Simulation summary

rev-vdW-DF2 gives Mo(110) with adsorbed Mo(PF3)6 a longest Mo-P bond length within the adsorbate of 2.38 Å and a longest F-P bond length within the adsorbate of 1.58 Å.